Computed values

Within PBEsol, a gold atom occupying a cobalt lattice site (next to 6 Co and 6 Ru) in rhombohedral Ru$_2$IrCo$_2$ intermetallic (No. 160) (with 7.14% gold) is found to have a lattice parameter a of 2.629 Å, a c lattice constant of 31.59 Å, a ⟨d$_{NN}$⟩ (dopant site, 12-fold coordination) of 2.692 Å and a ΔV/V (per-atom volumes) of 1.493 %.
cubic cobalt copper nitride (Co$_3$CuN) (No. 221) was studied in r²SCAN, where its lattice parameter a equals 3.725 Å.
Within r²SCAN, a nitrogen atom occupying a selenium lattice site in tetragonal copper cadmium germanium selenide (site fraction 1/16) is found to have a lattice parameter a of 5.688 Å, a c lattice constant of 10.99 Å, a ⟨d$_{NN}$⟩ (dopant site, 4-fold coordination) of 1.984 Å and a ΔV/V (per-atom volumes) of -3.772 %.
A platinum atom occupying a tantalum lattice site in monoclinic indium orthotantalate (with 25% platinum) was studied in HSE06, where its lattice parameter a equals 4.805 Å, its cell parameter along the b axis equals 5.769 Å, its c lattice constant equals 5.203 Å, its ⟨d$_{NN}$⟩ (dopant site, 6-fold coordination) equals 1.973 Å and its ΔV/V (per-atom volumes) equals -0.437 %.